First-principles data

Calculations on the (001) LuNbO₄ surface [P2₁] (slab thickness = 5.3 Å) with LAK yield an E_vac − E_CBM of 1.42 eV.

Calculations on the (110) GeSiO₄ surface [C222₁] (slab thickness = 10.2 Å) with HSE06 (remark: doubtful: a label or description may not fit the structure that was computed) yield an E_vac − E_CBM of 4.03 eV.

Calculations on the (112̄0) Ga₃AlN₄ surface [P3m1] (slab thickness = 6.4 Å) with PBEsol yield an E_vac − E_CBM of 3.87 eV.

Calculations on a 2D form of Sc₂SeTe₂ [R3̄m] (layer count 2) with rev-vdW-DF2 yield an E_vac − E_CBM of 5.20 eV.

With r2SCAN, we obtain for the (112̄0) MgCdSSe surface [P3m1] (slab thickness = 10.4 Å) an E_vac − E_CBM of 3.69 eV.

Calculations on the (111) surface of C [Fd-3m] (8.2 Å film, hydrogen-capped) with HSE06@PBE yield an E_vac − E_CBM of 0.69 eV.

Calculations on a 2D form of In₃GaTe₂Se₂ [Cm] (thickness 1 layer) with PBE+D3(BJ) (remark: doubtful) yield an E_vac − E_CBM of 4.33 eV.

Calculations on the (010) RbBSe₃ surface [P2₁/c] (slab thickness = 12.3 Å) with revPBE+D3(BJ) yield an E_vac − E_CBM of 1.93 eV.

Calculations on the (100) surface of InGaS2 [Pmn21] (7.6 Å film) with PBEsol yield an E_vac − E_CBM of 4.75 eV.

Calculations on a 2D form of BN with PBEsol yield an E_vac − E_CBM of 1.26 eV.

Experiment gives AlAs (F-43m) an electron affinity of 3.5 eV (approximate value). Calculations on the (110) surface of zinc-blende AlAs [F-43m] (16.1 Å film) with revPBE+D3(BJ) yield an E_vac − E_CBM of 4.30 eV.

Calculations on a sheet of PbSnO2 [P4mm] (2 layers) with HSE06@PBE (remark: doubtful) yield an E_vac − E_CBM of 3.96 eV.

Calculations on a 2D form of InGaSeTe [R3m] (layer count 3) with HSE06@PBE (remark: doubtful) yield an E_vac − E_CBM of 3.57 eV.

Calculations on the (112̄0) CdZnSe₂ surface [P3m1] (slab thickness = 6.2 Å) with r2SCAN yield an E_vac − E_CBM of 3.73 eV.

With LDA, we obtain for the (112̄0) InAlPAs surface [R3m] (slab thickness = 10.1 Å) an E_vac − E_CBM of 4.57 eV.

Calculations on the (100) Ba₂CaB₂O₆ surface [C2/m] (slab thickness = 8.4 Å) with PBEsol yield an E_vac − E_CBM of 1.13 eV.

With PBE0@PBE, we obtain for the (100) Ge₂Si₃ surface [C2/m] (9.8 Å thick hydrogen-passivated film) an E_vac − E_CBM of 2.77 eV.

With PBE, we obtain for the (11-20) surface of SnSiGe2 [R3m] (8.3 Å film, hydrogen-capped) an E_vac − E_CBM of 3.63 eV.

With LDA, we obtain for the (100) CdHgZnTe₃ surface [Imm2] (slab thickness = 4.5 Å) an E_vac − E_CBM of 3.58 eV.

Calculations on the (11-20) surface of SnGe4Si [P3m1] (6.1 Å film, hydrogen-capped) with PBE yield an E_vac − E_CBM of 3.60 eV.

With HSE06@PBE, we obtain for the (112̄0) GaAlP₂ surface [P3m1] (slab thickness = 3.9 Å) an E_vac − E_CBM of 3.48 eV.

In the lab, HfO2 (phase not stated) shows an electron affinity of 2.5 eV. Calculations on the (010) HfO₂ surface [Pca2₁] (slab thickness = 10.0 Å) with PBE yield an E_vac − E_CBM of 3.44 eV.

Calculations on the (010) Hg₃S₂Se surface [Cm] (slab thickness = 12.6 Å) with PBE+D3 yield an E_vac − E_CBM of 5.03 eV.

Calculations on the (112̄0) Ga₂AlN₃ surface [P3m1] (slab thickness = 4.8 Å) with HSE06 yield an E_vac − E_CBM of 3.76 eV.

With LDA, we obtain for a sheet of SnGeS4 [P2/m] (1 layer) an E_vac − E_CBM of 5.84 eV.

Calculations on the (0001) ilmenite-type LiTaO₃ surface (slab thickness = 4.8 Å) with PBE yield an E_vac − E_CBM of 2.09 eV.

With r2SCAN+rVV10, we obtain for the (010) In₃AlGaP₅ surface [Cm] (slab thickness = 8.1 Å) an E_vac − E_CBM of 4.04 eV.

Calculations on the (11-20) surface of ilmenite CdSnO3 [R-3] (11.0 Å film) with PBEsol yield an E_vac − E_CBM of 5.78 eV.

With r2SCAN, we obtain for the (010) LaLuO₃ surface [P2₁/m] (slab thickness = 7.5 Å) (remark: doubtful: the cells may differ in a second way, such as a distortion that only some of them made, so their differences needn't come from the stated change) an E_vac − E_CBM of 1.10 eV.

Experiment gives Si3N4 (amorphous) an electron affinity of 2 eV. With PBEsol+D3(BJ), we obtain for the (0001) beta-Si₃N₄ surface (slab thickness = 4.3 Å) an E_vac − E_CBM of 4.57 eV.

With LAK, we obtain for the (112̄0) Al₂PAs surface [R3m] (slab thickness = 7.9 Å) an E_vac − E_CBM of 4.02 eV.

With PBE+D3(BJ), we obtain for a neutral vacant sulfur site in a sheet of GaS (36-site supercell) an E_vac − E_CBM of 4.76 eV.